Simulation summary

Crystal	Space group	Case	Theory	Density ρ [g/cm3]	Mean nearest-neighbour distance [Å]	Unit-cell edge length a [Å]	b lattice parameter [Å]	Lattice parameter c [Å]	Cell angle beta (conventional cell) [degrees]
HfZrAl	C2/m, #12	(2,2) superlattice	r²SCAN	8.095	2.965	15.31	3.208	9.913	90.02